crystal & case & theory & remark & base-10 logarithm of the reverse rate constant (s⁻¹) including zero-point energy at 125 °C & base-10 logarithm of the reverse rate constant (s⁻¹) including zero-point energy at 400 °C \\
\hline
a Ge dangling bond (backed by three O) near the interface of GeO2 on Ge(001) & 3.7 Å into the amorphous GeO2 from interface 2, total charge 0, reaction: Ge-H + NH3 → Ge-NH2 + H2 & HSE06 + transition-state theory with a kT/h prefactor & one path at one site in one model; the bonds that change differ from those named; the products have a lower arrangement; not checked against measurements & -0.9 & 5.0 \\